First-principles data

Experiment gives undoped La2O3 (P-3m1) a band gap of 6.0 eV. At the HSE level, Ba_La in hexagonal La2O3 (site fraction 1/12) shows a calculated largest gap near EF of 5.059 eV, a calculated highest occupied to lowest unoccupied eigenvalue gap of 0.000 eV, a total spin magnetic moment of the cell of 1 μ_B and a maximum spin magnetic moment on a single atom of 0.109 μ_B.
At the GGA-PBE level, the (010) surface plane of In2Sn (C2/m) (8.4 Å thick) (remark: doubtful: it includes the strain energy of another functional's geometry) shows a surface energy per unit area of 0.36 J m⁻².